Relaxed structures from a DFT study of an As vacancy near the interface of Al2O3 on As-terminated GaAs(001)

They can include metastable forms and reference structures, such as a clean host or a free molecule. Learned potentials proposed many of the starting structures, and made any amorphous part.

A periodic cell (Al56As55Ga48H4O78, charge +1), relaxed in r2SCAN:
241
Lattice="11.3358 0 0 0 11.3358 0 -0.0883 -0.3394 31.3893" pbc="T T T"
As 9.626 3.456 0.046
As 3.64 3.512 0.271
As 1.12 6.514 0.274
As 7.546 7.296 0.314
As 0.874 0.39 0.384
H 0.055 5.457 0.517
As 10.328 10.009 0.555
As 4.859 10.143 0.739
As 6.568 0.577 0.925
Ga 8.579 5.266 1.397
Ga 11.165 2.503 1.619
Ga 2.706 5.256 1.694
Ga 5.383 2.663 1.76
Ga 0.04 8.051 1.818
Ga 5.901 8.165 1.875
Ga 2.761 11.005 1.888
Ga 8.58 10.925 2.082
As 7.08 3.956 3.009
As 4.242 6.724 3.047
As 9.844 6.656 3.129
As 1.321 3.83 3.153
As 4.129 1.148 3.291
As 9.943 1.147 3.295
As 1.448 9.468 3.254
As 7.147 9.521 3.453
Ga 5.655 5.312 4.493
Ga 8.418 2.553 4.576
Ga 11.277 5.266 4.562
Ga 2.878 8.053 4.616
Ga 0.007 10.955 4.629
Ga 2.712 2.524 4.683
Ga 8.552 8.025 4.713
Ga 5.609 11.017 4.665
As 7.062 1.095 6.028
As 4.231 3.933 5.993
As 9.869 3.887 6.041
As 1.401 6.662 5.996
As 7.035 6.662 6.046
As 4.223 9.538 6.045
As 1.379 1.03 6.083
As 9.944 9.527 6.051
Ga 5.624 2.501 7.414
Ga 2.811 5.294 7.445
Ga 0.03 8.108 7.431
Ga 5.66 8.134 7.448
Ga 8.487 10.965 7.422
Ga 11.269 2.429 7.467
Ga 8.472 5.285 7.46
Ga 2.807 10.949 7.477
As 4.246 1.059 8.844
As 9.907 6.726 8.839
As 9.896 0.977 8.915
As 1.379 3.861 8.85
As 7.056 3.87 8.859
As 4.211 6.742 8.861
As 1.396 9.515 8.887
As 7.087 9.552 8.866
Ga -0.009 5.324 10.244
Ga 5.639 5.314 10.222
Ga 2.804 2.445 10.255
Ga 8.446 2.42 10.253
Ga 2.805 8.138 10.318
Ga 8.547 8.162 10.28
Ga 5.678 10.999 10.262
Ga 11.287 10.83 10.364
As 4.261 3.896 11.625
As 9.872 3.89 11.635
As 1.383 1.002 11.65
As 7.108 1.018 11.741
As 1.396 6.682 11.711
As 7.057 6.772 11.663
As 4.245 9.601 11.67
As 9.936 9.357 11.896
Ga 8.179 5.052 12.918
Ga 11.286 2.436 12.996
Ga 5.664 2.516 13.048
Ga 2.851 5.269 13.059
Ga 5.656 8.207 13.075
Ga 2.807 10.973 13.108
Ga 8.557 10.94 13.183
Ga 11.245 7.678 13.433
As 4.176 1.237 14.447
As 1.341 3.857 14.353
As 1.359 9.435 14.428
As 9.957 1.107 14.517
As 4.246 6.834 14.458
As 6.976 9.627 14.578
As 6.982 3.886 14.668
Ga 11.174 5.556 15.356
Ga 0.164 11.011 15.813
Ga 5.641 -0.054 15.889
Ga 2.856 8.258 15.933
Ga 8.598 2.534 16.031
Ga 2.714 2.581 15.96
Ga 5.409 5.35 15.978
Ga 8.152 8.586 16.431
As 1.85 6.185 16.89
As 10.187 4.034 17.089
As 9.7 10.159 17.181
As 3.731 10.282 17.156
As 1.842 0.647 17.369
As 3.598 4.445 17.404
As 7.086 1.151 17.501
As 6.96 6.729 17.531
H 6.017 2.259 17.652
H 1.254 6.369 18.27
Al 8.733 5.292 18.535
Al 10.03 9.861 19.47
Al 4.243 10.287 19.517
O 9.723 6.15 19.702
Al 6.375 7.423 19.769
O 8.253 4.285 20.035
O 10.893 8.346 19.98
O 5.051 8.752 20.035
O 5.335 0.312 20.096
O 8.381 10.14 20.116
O 2.222 7.494 20.217
O 2.566 10.327 20.17
O 2.729 1.994 20.258
Al 7.26 0.131 20.362
Al 1.477 0.582 20.432
O 5.482 3.276 20.406
Al 1.188 9.082 20.403
O 0.061 10.67 20.43
O 5.118 6.276 20.472
O 8.258 1.599 20.571
Al 4.449 1.818 20.577
O 0.251 1.977 20.59
O 0.348 4.641 20.595
Al 3.92 7.567 20.716
Al 7.261 3.086 20.78
O 2.838 4.692 20.808
Al 1.54 5.919 20.787
O 7.738 7.756 20.82
Al 1.531 3.278 20.936
Al 9.886 4.775 20.912
Al 9.591 7.439 20.944
Al 4.587 4.712 21.145
Al 9.986 1.674 21.299
Al 7.862 9.234 21.909
O 9.684 3.29 22.058
O 9.725 6.06 22.177
O 9.605 8.925 22.159
O 1.067 9.063 22.178
O 7.212 10.924 22.151
O 1.776 0.638 22.288
O 4.402 1.725 22.344
O 3.747 7.731 22.45
Al 10.943 10.14 22.411
O 10.152 0.42 22.507
O 1.311 6.373 22.505
O 7.012 2.939 22.566
O 1.471 3.454 22.88
O 4.847 4.543 22.858
O 4.167 10.268 22.908
Al 3.415 0.409 23.027
Al 2.057 7.911 23.04
O 6.668 8.53 23.183
Al 4.923 8.823 23.279
Al 5.453 2.638 23.441
Al 8.562 3.081 23.416
Al 1.346 1.813 23.583
Al 1.301 5.066 23.707
Al 7.515 0.239 23.782
Al 9.529 5.946 23.909
O 8.638 1.567 24.233
O 11.218 10.355 24.205
O 6.013 0.962 24.368
O 8.481 4.524 24.371
O 2.746 1.144 24.501
O 8.749 7.409 24.459
Al 10.052 0.428 24.555
O -0.033 1.822 24.622
Al 4.597 5.072 24.598
O 2.753 5.623 24.585
O 8.662 10.425 24.573
O 11.094 5.379 24.652
O 2.052 8.494 24.688
Al 6.723 7.677 24.838
O 4.91 8.25 24.947
O 4.953 3.335 24.952
O 6.278 5.945 25.031
Al 9.111 8.896 25.359
Al 0.777 9.533 25.421
Al 7.495 4.902 25.848
Al 3.476 9.019 25.829
O 4.253 10.611 25.935
Al 5.612 0.384 26.003
Al 2.86 0.561 26.193
O 7.561 8.528 26.274
O 10.724 8.758 26.302
Al -0.017 2 26.409
Al 2.727 6.045 26.382
O 1.922 10.355 26.412
O 10.305 0.523 26.505
O 4.142 5.049 26.487
Al 10.818 5.134 26.492
O 8.987 5.636 26.612
Al 4.727 3.396 26.731
O 4.46 1.527 26.843
O 1.713 1.887 26.82
O 6.993 0.07 26.928
O 10.608 3.48 26.969
O 6.552 3.84 26.968
O 1.134 5.622 26.966
O 3.165 7.69 26.979
Al 7.701 8.402 28.002
Al 11.111 8.682 28.124
Al 10.33 0.318 28.278
O 3.749 3.159 28.427
Al 8.832 5.665 28.395
O 7.412 6.736 28.494
Al 6.943 0.142 28.647
Al 1.738 2.374 28.569
O 9.398 8.601 28.625
O 11.206 1.777 28.715
Al 6.816 3.574 28.742
O 10.549 5.525 28.668
O 1.041 7.624 28.696
O 0.193 10.342 28.667
Al 4.445 1.402 28.756
Al 2.963 7.711 28.774
O 8.486 4.027 28.88
Al 1.046 5.744 28.911
O 5.141 -0.236 28.991
O 6.237 1.934 28.996
O 8.803 0.014 29.116
O 2.661 0.893 29.067
Al 10.54 3.54 29.067
O 1.062 3.902 29.149
O 2.912 5.9 29.084
O 7.101 9.539 29.233
O 4.845 7.79 29.297
O 5.661 4.858 29.402
O 2.948 9.434 29.379
Al 3.904 4.492 29.642
Al 1.753 10.747 29.555
Al 6.104 6.567 29.749
Al 4.766 9.549 29.738
Al 8.796 9.731 29.965
H 6.854 0.409 30.857

A periodic cell (Al56As55Ga48H4O78, charge +2, net moment 1 μB), relaxed in r2SCAN:
241
Lattice="11.3358 0 0 0 11.3358 0 -0.0883 -0.3394 31.3893" pbc="T T T"
As 10.117 4.006 0.197
As 3.59 3.554 0.279
As 1.194 6.631 0.286
As 7.489 7.331 0.348
As 0.841 0.402 0.387
H 11.223 5.16 0.377
As 10.291 10.026 0.574
As 4.808 10.158 0.744
As 6.511 0.585 0.939
Ga 8.464 5.403 1.57
Ga 11.256 2.477 1.731
Ga 2.687 5.303 1.714
Ga 5.311 2.674 1.767
Ga 0.018 8.071 1.835
Ga 5.84 8.199 1.906
Ga 2.719 11.024 1.913
Ga 8.527 10.932 2.091
As 7.014 3.961 3.035
As 4.198 6.762 3.089
As 1.329 3.88 3.218
As 9.823 6.722 3.199
As 4.083 1.17 3.317
As 9.876 1.18 3.297
As 1.4 9.501 3.284
As 7.099 9.549 3.479
Ga 5.61 5.356 4.534
Ga 8.376 2.593 4.615
Ga 11.241 5.3 4.612
Ga 2.701 2.555 4.741
Ga 2.828 8.091 4.655
Ga 5.567 11.048 4.694
Ga 11.302 11 4.653
Ga 8.501 8.084 4.775
As 4.203 3.973 6.04
As 1.359 6.701 6.033
As 1.328 1.078 6.114
As 7.013 1.133 6.051
As 9.815 3.938 6.068
As 6.978 6.708 6.088
As 4.169 9.58 6.072
As 9.901 9.586 6.086
Ga 5.586 2.534 7.459
Ga 11.223 2.496 7.493
Ga 2.768 5.333 7.49
Ga 8.414 5.33 7.502
Ga 11.313 8.148 7.464
Ga 5.574 8.169 7.497
Ga 2.753 10.985 7.512
Ga 8.432 11.01 7.456
As 4.186 1.103 8.876
As 9.837 1.06 8.911
As 1.333 3.914 8.897
As 6.996 3.919 8.898
As 4.123 6.783 8.932
As 9.861 6.76 8.87
As 1.347 9.545 8.916
As 7.014 9.592 8.88
Ga 2.759 2.496 10.303
Ga 8.397 2.478 10.285
Ga 5.568 5.349 10.273
Ga 11.284 5.377 10.307
Ga 8.471 8.195 10.279
Ga 11.246 10.93 10.319
Ga 5.603 11.028 10.291
Ga 2.677 8.146 10.421
As 1.345 1.029 11.673
As 7.017 1.099 11.735
As 9.844 3.925 11.675
As 4.16 3.972 11.703
As 7.01 6.785 11.682
As 4.183 9.602 11.698
As 9.823 9.545 11.778
As 1.188 6.77 11.892
Ga 11.207 2.418 13.022
Ga 8.175 5.104 12.964
Ga 5.614 2.578 13.085
Ga 5.633 8.238 13.097
Ga 2.759 10.977 13.132
Ga 2.761 5.382 13.157
Ga 8.427 11.003 13.153
Ga 10.85 7.994 13.463
As 1.416 3.708 14.377
As 1.283 9.447 14.45
As 9.934 1.046 14.521
As 4.246 1.142 14.457
As 4.276 6.812 14.524
As 7.05 9.537 14.573
As 7.004 3.886 14.698
Ga 8.855 8.212 15.755
Ga 2.81 8.222 15.887
Ga 0.143 10.989 15.926
Ga 5.674 11.107 15.885
Ga 8.518 2.369 16.015
Ga 2.864 2.466 15.992
Ga 5.541 5.381 16.073
Ga 0.201 4.65 16.177
As 2.016 6.045 17.084
As 9.609 10.08 17.099
As 3.706 10.203 17.146
As 1.885 0.62 17.4
As 7.171 6.76 17.406
As 7.052 1.003 17.503
As 10.022 3.515 17.539
As 3.781 4.315 17.451
H 5.978 2.106 17.677
H 1.478 6.212 18.49
Al 8.686 5.246 18.593
Al 10.071 9.832 19.393
Al 4.279 10.259 19.494
O 9.781 6.105 19.661
Al 6.443 7.397 19.663
O 10.939 8.324 19.933
O 5.109 8.728 19.979
O 5.354 0.287 20.075
O 8.2 4.352 20.141
O 8.449 10.144 20.096
O 2.759 1.984 20.249
O 2.279 7.499 20.216
O 2.613 10.315 20.163
Al 7.298 0.116 20.31
Al 1.511 0.567 20.402
O 5.507 3.241 20.403
O 5.175 6.252 20.403
Al 1.23 9.073 20.375
O 0.096 10.651 20.38
O 8.277 1.601 20.538
Al 4.473 1.789 20.566
O 0.289 1.96 20.585
O 0.39 4.627 20.598
Al 3.99 7.546 20.683
Al 7.27 3.07 20.802
O 2.879 4.684 20.784
Al 1.584 5.913 20.759
O 7.784 7.744 20.753
Al 1.569 3.266 20.922
Al 9.921 4.752 20.901
Al 9.633 7.417 20.89
Al 4.631 4.699 21.109
Al 10.014 1.653 21.264
Al 7.904 9.216 21.852
O 9.719 3.263 22.042
O 9.767 6.053 22.143
O 9.64 8.892 22.129
O 7.237 10.902 22.112
O 1.1 9.055 22.151
O 1.802 0.611 22.269
O 4.427 1.688 22.334
O 3.808 7.704 22.42
Al 10.966 10.114 22.371
O 10.172 0.395 22.477
O 1.357 6.369 22.481
O 7.036 2.898 22.577
O 4.877 4.525 22.83
O 1.512 3.439 22.864
O 4.177 10.232 22.938
Al 3.433 0.378 23.012
Al 2.111 7.91 22.996
O 6.716 8.504 23.152
Al 4.974 8.796 23.254
Al 5.475 2.602 23.429
Al 8.597 3.052 23.398
Al 1.376 1.795 23.549
Al 7.536 0.213 23.745
Al 1.341 5.057 23.668
Al 9.556 5.932 23.862
O 8.664 1.539 24.216
O 11.235 10.326 24.176
O 8.521 4.504 24.347
O 6.036 0.929 24.356
O 8.777 7.38 24.45
Al 10.073 0.4 24.509
O 2.766 1.125 24.487
O -0.009 1.799 24.585
Al 4.627 5.052 24.564
O 11.122 5.364 24.613
O 2.787 5.601 24.564
O 8.682 10.403 24.553
O 2.094 8.474 24.658
Al 6.767 7.653 24.809
O 4.987 3.319 24.936
O 4.959 8.23 24.928
O 6.306 5.922 25.007
Al 9.14 8.877 25.334
Al 0.808 9.507 25.384
Al 7.519 4.878 25.81
Al 3.518 8.988 25.796
O 4.269 10.587 25.944
Al 5.633 0.357 25.987
Al 2.873 0.531 26.172
Al 2.753 6.031 26.349
O 7.598 8.498 26.265
O 10.754 8.74 26.28
Al 0.01 1.979 26.355
Al 10.841 5.126 26.427
O 1.924 10.34 26.395
O 10.325 0.521 26.493
O 4.162 5.028 26.477
O 9.004 5.595 26.604
Al 4.751 3.38 26.709
O 4.482 1.511 26.833
O 1.723 1.857 26.821
O 7.008 0.049 26.924
O 10.65 3.469 26.94
O 1.149 5.618 26.932
O 6.586 3.828 26.957
O 3.188 7.673 26.963
Al 7.734 8.385 27.992
Al 11.137 8.686 28.094
Al 10.34 0.322 28.261
O 3.771 3.141 28.426
Al 8.848 5.626 28.38
O 7.453 6.719 28.52
Al 6.956 0.117 28.638
Al 1.761 2.362 28.559
O 9.43 8.606 28.615
Al 4.463 1.386 28.736
O 11.191 1.785 28.744
Al 6.842 3.554 28.719
O 10.565 5.503 28.656
O 1.052 7.611 28.675
O 0.202 10.346 28.665
Al 2.973 7.7 28.758
Al 10.57 3.544 28.93
O 8.537 3.967 28.896
Al 1.063 5.734 28.855
O 5.155 -0.251 28.993
O 6.26 1.919 28.997
O 8.817 0.034 29.122
O 2.675 0.887 29.081
O 1.079 3.899 29.108
O 2.918 5.889 29.077
O 7.136 9.529 29.224
O 4.856 7.785 29.294
O 5.69 4.84 29.398
O 2.945 9.425 29.373
Al 1.758 10.744 29.549
Al 3.922 4.483 29.628
Al 6.112 6.557 29.746
Al 4.754 9.541 29.738
Al 8.826 9.738 29.942
H 6.8 0.408 30.87

A periodic cell (Al56As55Ga48H4O78, charge +2, net moment 1 μB), relaxed in r2SCAN:
241
Lattice="11.3358 0 0 0 11.3358 0 -0.0883 -0.3394 31.3893" pbc="T T T"
As 9.624 3.46 0.057
As 3.624 3.506 0.288
As 1.115 6.518 0.279
As 7.543 7.308 0.315
As 0.874 0.406 0.384
H 0.054 5.466 0.553
As 10.334 10.027 0.565
As 4.863 10.157 0.743
As 6.574 0.59 0.918
Ga 8.587 5.286 1.392
Ga 11.177 2.523 1.619
Ga 5.392 2.679 1.748
Ga 2.715 5.276 1.69
Ga 0.05 8.077 1.808
Ga 5.91 8.188 1.879
Ga 2.769 11.029 1.881
Ga 8.588 10.95 2.079
As 7.085 3.979 2.998
As 4.25 6.747 3.043
As 9.854 6.686 3.117
As 1.33 3.858 3.155
As 1.458 9.493 3.245
As 4.139 1.173 3.283
As 9.953 1.171 3.293
As 7.159 9.549 3.452
Ga 5.666 5.339 4.477
Ga 11.29 5.309 4.543
Ga 8.429 2.585 4.557
Ga 2.891 8.086 4.599
Ga 0.026 10.984 4.614
Ga 5.623 11.054 4.648
Ga 2.732 2.557 4.67
Ga 8.571 8.054 4.7
As 7.072 1.135 6.015
As 9.874 3.939 6.014
As 4.249 3.964 5.988
As 1.421 6.697 5.985
As 7.048 6.695 6.028
As 4.235 9.578 6.025
As 9.966 9.557 6.039
As 1.396 1.068 6.067
Ga 5.645 2.541 7.409
Ga 11.294 2.503 7.411
Ga 2.836 5.338 7.427
Ga 8.47 5.314 7.442
Ga 0.058 8.145 7.411
Ga 5.678 8.179 7.407
Ga 8.508 11.005 7.382
Ga 2.836 10.998 7.452
As 4.262 1.107 8.844
As 9.898 1.081 8.839
As 1.403 3.906 8.831
As 4.261 6.775 8.838
As 9.925 6.752 8.812
As 7.099 9.599 8.825
As 7.065 3.915 8.873
As 1.431 9.56 8.863
Ga 2.832 2.515 10.248
Ga 11.304 5.322 10.213
Ga 5.666 5.365 10.248
Ga 8.526 8.166 10.205
Ga 0 10.998 10.218
Ga 5.71 11.044 10.235
Ga 8.47 2.474 10.253
Ga 2.883 8.19 10.265
As 1.419 1.057 11.629
As 1.451 6.676 11.634
As 7.109 1.084 11.733
As 9.909 3.898 11.672
As 4.255 3.969 11.658
As 7.122 6.794 11.692
As 4.315 9.63 11.657
As 9.854 9.609 11.677
Ga 0.259 8.39 12.768
Ga -0.032 2.416 13.032
Ga 8.295 5.123 13.002
Ga 2.918 11.073 13.046
Ga 5.701 2.597 13.056
Ga 2.848 5.319 13.141
Ga 5.708 8.225 13.083
Ga 8.515 11.024 13.207
As 4.24 1.275 14.443
As 1.37 3.812 14.399
As 1.475 9.61 14.405
As 4.289 6.855 14.473
As 9.936 1.103 14.576
As 7.023 9.633 14.62
As 7.026 3.941 14.692
Ga 11.179 5.123 15.785
Ga 5.61 -0.093 15.881
Ga 2.837 8.225 15.901
Ga 0.094 10.998 15.879
Ga 2.771 2.548 15.988
Ga 5.439 5.373 16.02
Ga 8.529 2.49 16.066
Ga 8.257 8.572 16.442
As 1.867 6.144 16.946
As 10.471 9.099 17.044
As 3.716 10.233 17.153
As 1.85 0.631 17.368
As 10.11 3.706 17.425
As 3.654 4.426 17.436
As 7.05 1.084 17.48
As 6.99 6.739 17.548
H 6.024 2.202 17.689
H 1.39 6.441 18.347
Al 8.68 5.252 18.605
Al 10.126 9.803 19.321
Al 4.273 10.269 19.527
O 9.682 6.15 19.722
Al 6.369 7.423 19.797
O 8.52 10.245 19.794
O 5.048 8.725 20.042
O 5.373 0.287 20.083
O 8.179 4.316 20.122
O 10.911 8.32 20.079
O 2.224 7.496 20.249
O 2.621 10.325 20.196
Al 7.343 0.057 20.322
O 2.736 1.991 20.253
O 0.131 10.658 20.255
Al 1.491 0.579 20.411
O 5.463 3.251 20.418
Al 1.209 9.098 20.416
O 5.122 6.263 20.505
O 8.237 1.585 20.575
Al 4.454 1.779 20.581
O 0.255 1.969 20.585
O 0.327 4.644 20.614
Al 7.232 3.055 20.813
O 2.819 4.697 20.819
Al 1.516 5.925 20.81
Al 3.919 7.554 20.751
Al 1.52 3.274 20.944
Al 9.862 4.769 20.944
O 7.718 7.824 20.854
Al 9.582 7.448 20.962
Al 4.571 4.69 21.157
Al 9.985 1.65 21.274
O 9.677 3.261 22.06
Al 7.824 9.089 22.143
O 7.282 10.803 22.098
O 9.689 6.055 22.198
O 9.578 8.895 22.209
O 1.065 9.095 22.194
O 1.765 0.621 22.276
O 4.395 1.676 22.346
O 10.169 0.376 22.46
O 1.274 6.371 22.528
O 3.717 7.704 22.485
Al 10.909 10.093 22.453
O 6.996 2.891 22.59
O 1.452 3.435 22.886
O 4.826 4.502 22.87
O 4.169 10.238 22.942
Al 3.391 0.371 23.024
Al 2.02 7.906 23.057
O 6.603 8.458 23.296
Al 5.432 2.599 23.448
Al 8.557 3.045 23.418
Al 4.86 8.777 23.359
Al 1.324 1.786 23.577
Al 7.509 0.198 23.742
Al 1.277 5.047 23.718
Al 9.502 5.919 23.931
O 8.637 1.513 24.204
O 11.185 10.325 24.235
O 6.011 0.905 24.349
O 8.462 4.483 24.381
O 2.721 1.107 24.499
O 8.727 7.382 24.485
Al 10.034 0.393 24.586
O -0.051 1.785 24.627
Al 4.564 5.023 24.612
O 2.731 5.59 24.597
O 8.627 10.37 24.559
O 11.07 5.35 24.664
O 2.01 8.465 24.712
Al 6.644 7.628 24.945
O 4.934 3.288 24.961
O 4.847 8.196 25.02
O 6.248 5.893 25.066
Al 9.074 8.857 25.395
Al 0.741 9.503 25.454
Al 7.476 4.849 25.862
Al 3.418 9.003 25.882
O 4.234 10.581 25.936
Al 5.603 0.345 25.996
Al 2.848 0.534 26.192
O 7.529 8.492 26.32
O 10.689 8.734 26.335
Al -0.031 1.968 26.417
Al 2.705 6.014 26.396
O 1.911 10.317 26.43
O 10.283 0.49 26.512
O 4.113 5.005 26.497
Al 10.798 5.102 26.503
O 8.961 5.596 26.622
Al 4.708 3.357 26.741
O 4.448 1.491 26.843
O 1.698 1.852 26.825
O 6.981 0.037 26.929
O 10.589 3.446 26.974
O 6.53 3.794 26.982
O 1.112 5.593 26.978
O 3.123 7.657 27.011
Al 7.682 8.364 28.048
Al 11.085 8.648 28.158
Al 10.31 0.285 28.29
O 3.734 3.121 28.436
Al 8.81 5.622 28.405
O 7.393 6.694 28.515
Al 6.924 0.109 28.649
Al 1.724 2.342 28.574
O 11.189 1.745 28.716
O 10.528 5.488 28.674
O 1.015 7.59 28.723
O 9.376 8.57 28.664
O 0.176 10.312 28.68
Al 4.428 1.363 28.754
Al 6.796 3.535 28.755
Al 2.938 7.675 28.804
O 8.467 3.983 28.889
Al 1.026 5.709 28.918
O 5.122 -0.275 28.982
O 6.217 1.894 29.006
O 8.782 -0.017 29.124
O 2.648 0.862 29.074
Al 10.525 3.507 29.07
O 2.891 5.864 29.097
O 1.045 3.868 29.156
O 4.825 7.754 29.32
O 7.077 9.512 29.262
O 5.645 4.821 29.42
O 2.931 9.401 29.401
Al 3.886 4.458 29.646
Al 1.74 10.719 29.563
Al 4.756 9.518 29.747
Al 6.083 6.53 29.77
Al 8.774 9.709 29.995
H 6.855 0.419 30.851

A periodic cell (Al56As55Ga48H4O78, charge +3), relaxed in r2SCAN:
241
Lattice="11.3358 0 0 0 11.3358 0 -0.0883 -0.3394 31.3893" pbc="T T T"
As 9.617 3.462 0.056
As 3.614 3.503 0.291
As 1.108 6.516 0.28
As 7.543 7.321 0.309
As 0.87 0.412 0.385
H 0.049 5.466 0.563
As 10.336 10.03 0.57
As 4.861 10.163 0.74
As 6.572 0.593 0.917
Ga 8.589 5.296 1.379
Ga 11.178 2.529 1.609
Ga 5.392 2.682 1.738
Ga 2.714 5.28 1.684
Ga 0.05 8.084 1.801
Ga 5.908 8.198 1.871
Ga 2.77 11.036 1.872
Ga 8.588 10.956 2.075
As 7.085 3.988 2.98
As 4.251 6.753 3.03
As 1.328 3.864 3.146
As 9.853 6.694 3.105
As 1.46 9.499 3.234
As 4.139 1.18 3.272
As 9.953 1.179 3.283
As 7.157 9.555 3.446
Ga 8.427 2.595 4.535
Ga 5.666 5.344 4.455
Ga 11.286 5.317 4.522
Ga 2.894 8.093 4.58
Ga 0.028 10.991 4.593
Ga 5.621 11.062 4.629
Ga 2.732 2.563 4.651
Ga 8.571 8.059 4.681
As 1.398 1.073 6.048
As 7.07 1.145 5.992
As 9.872 3.947 5.994
As 4.25 3.97 5.966
As 1.419 6.706 5.961
As 7.048 6.7 6.008
As 4.235 9.586 6.007
As 9.967 9.564 6.017
Ga 8.507 11.014 7.344
Ga 5.644 2.546 7.381
Ga 11.295 2.512 7.376
Ga 2.832 5.343 7.389
Ga 8.467 5.319 7.414
Ga 0.063 8.156 7.38
Ga 5.681 8.188 7.375
Ga 2.838 11.007 7.428
As 4.264 1.114 8.824
As 9.9 1.089 8.8
As 1.407 3.911 8.8
As 7.063 3.92 8.848
As 4.252 6.784 8.796
As 9.93 6.757 8.78
As 1.431 9.571 8.84
As 7.101 9.611 8.793
Ga 2.83 2.522 10.217
Ga 8.474 2.472 10.208
Ga -0.023 5.33 10.169
Ga 5.644 5.37 10.194
Ga 2.889 8.199 10.225
Ga 8.536 8.18 10.152
Ga -0.001 11.016 10.178
Ga 5.717 11.051 10.201
As 1.413 1.071 11.604
As 9.919 3.903 11.635
As 4.251 3.979 11.634
As 1.454 6.683 11.605
As 7.097 6.82 11.623
As 4.317 9.636 11.623
As 9.854 9.623 11.64
As 7.121 1.09 11.7
Ga 0.294 8.441 12.693
Ga 8.202 5.078 12.842
Ga 11.279 2.403 13.012
Ga 5.714 2.604 13.01
Ga 5.712 8.241 13.049
Ga 2.922 11.08 13
Ga 2.874 5.362 13.113
Ga 8.518 11.025 13.175
As 1.416 3.787 14.347
As 4.273 1.258 14.384
As 1.491 9.614 14.375
As 4.329 6.851 14.46
As 9.957 1.072 14.563
As 7.059 3.959 14.64
As 7.027 9.637 14.593
Ga 5.624 -0.09 15.847
Ga 2.906 8.265 15.846
Ga 2.84 2.502 15.934
Ga 0.115 10.967 15.881
Ga 8.515 2.455 15.986
Ga 5.498 5.37 16
Ga 0.236 4.712 16.194
Ga 8.244 8.602 16.436
As 2.054 6.127 17.035
As 10.471 9.04 17.006
As 3.741 10.246 17.15
As 1.886 0.64 17.332
As 7.037 1.115 17.433
As 3.774 4.343 17.422
As 10.006 3.61 17.515
H 6.009 2.237 17.608
As 6.994 6.754 17.552
H 1.6 6.396 18.443
Al 8.665 5.288 18.647
Al 10.133 9.822 19.277
Al 4.292 10.291 19.544
O 9.701 6.162 19.736
O 8.528 10.28 19.744
Al 6.348 7.431 19.809
O 5.045 8.736 20.04
O 0.218 10.694 19.997
O 5.403 0.305 20.082
O 8.166 4.343 20.143
O 10.87 8.377 20.122
O 2.663 10.349 20.233
O 2.746 2.011 20.252
O 2.193 7.529 20.27
Al 7.359 0.052 20.359
Al 1.501 0.602 20.405
O 5.463 3.268 20.432
Al 1.191 9.156 20.406
O 5.096 6.284 20.511
O 8.223 1.598 20.563
Al 4.461 1.791 20.594
O 0.262 1.989 20.57
O 0.325 4.659 20.631
Al 7.227 3.067 20.83
O 2.811 4.718 20.834
Al 1.507 5.944 20.844
Al 3.897 7.585 20.762
O 7.705 7.835 20.854
Al 1.518 3.285 20.967
Al 9.864 4.772 20.968
Al 9.57 7.458 20.984
Al 9.99 1.643 21.243
Al 4.565 4.705 21.176
O 9.676 3.248 22.054
O 7.29 10.777 22.112
O 9.667 6.053 22.215
Al 7.792 9.053 22.185
O 1.022 9.15 22.194
O 10.18 0.315 22.341
O 1.756 0.65 22.272
O 9.538 8.852 22.276
O 4.398 1.676 22.355
O 3.685 7.732 22.491
O 6.999 2.881 22.604
O 1.25 6.399 22.552
Al 10.838 10.047 22.563
O 1.428 3.443 22.907
O 4.826 4.511 22.883
Al 3.373 0.381 23.028
O 4.168 10.254 22.962
Al 1.986 7.948 23.055
O 6.569 8.44 23.32
Al 8.567 3.031 23.422
Al 4.831 8.783 23.387
Al 5.435 2.589 23.465
Al 1.297 1.786 23.597
Al 1.264 5.062 23.74
Al 7.511 0.183 23.754
Al 9.483 5.913 23.953
O 8.662 1.483 24.183
O 11.152 10.342 24.3
O 6.023 0.906 24.364
O 8.456 4.464 24.393
O 2.701 1.104 24.508
O 8.7 7.371 24.511
Al 4.552 5.019 24.626
O 2.723 5.59 24.611
O 8.616 10.361 24.603
Al 10.004 0.385 24.728
O -0.068 1.762 24.67
O 11.055 5.356 24.681
O 1.986 8.487 24.716
O 4.919 3.281 24.969
Al 6.615 7.615 24.973
O 4.821 8.188 25.041
O 6.235 5.881 25.081
Al 9.048 8.834 25.435
Al 0.727 9.501 25.5
Al 7.466 4.838 25.873
Al 3.401 9.009 25.902
O 4.228 10.582 25.941
Al 5.6 0.344 26.01
Al 2.844 0.538 26.203
O 7.498 8.485 26.344
Al 2.698 6.011 26.412
O 10.67 8.726 26.366
Al -0.03 1.971 26.47
O 4.105 5.001 26.51
Al 10.787 5.108 26.523
O 1.906 10.321 26.458
O 10.258 0.498 26.573
O 8.948 5.592 26.63
O 1.701 1.856 26.844
Al 4.698 3.353 26.751
O 6.983 0.041 26.942
O 4.443 1.49 26.854
O 10.578 3.451 26.995
O 6.52 3.784 26.991
O 1.103 5.593 26.99
O 3.102 7.659 27.021
Al 7.658 8.358 28.071
Al 11.064 8.642 28.194
Al 10.299 0.284 28.351
O 3.717 3.117 28.447
Al 8.798 5.62 28.414
O 7.378 6.685 28.523
Al 1.741 2.353 28.593
Al 6.915 0.113 28.663
O 11.189 1.749 28.725
O 10.518 5.494 28.678
O 1.005 7.591 28.742
O 9.351 8.568 28.687
O 0.166 10.308 28.704
Al 4.422 1.36 28.767
Al 6.787 3.532 28.766
Al 2.929 7.676 28.816
O 8.457 3.982 28.899
Al 1.018 5.712 28.931
O 5.115 -0.276 28.982
O 6.207 1.894 29.02
O 2.646 0.862 29.09
Al 10.521 3.512 29.077
O 2.883 5.864 29.103
O 8.763 -0.026 29.162
O 1.039 3.872 29.169
O 4.817 7.748 29.324
O 7.047 9.505 29.281
O 5.634 4.815 29.432
O 2.932 9.4 29.409
Al 1.741 10.716 29.57
Al 3.875 4.458 29.654
Al 4.765 9.513 29.745
Al 6.071 6.523 29.777
Al 8.741 9.692 30.028
H 6.849 0.429 30.851
